Computed values

Task: estimate the r2SCAN+rVV10 result for a surface Ir atom (bonded to 9 Ir, and to Br of the adsorbate; level with the adsorbate-free surface's top heavy atom; one of 6 alike) beside reacted Br2 (split into 2 × Br (on Ir)) on bare Ir(111) (coverage 0.98 per nm²) (remark: other products may be lower).
Answer: smallest bond length d(Ir–Ir) 2.63 angstrom, Ir-Ir bond length (max) 2.81 angstrom and surface–adsorbate Ir–Br bond length 2.61 angstrom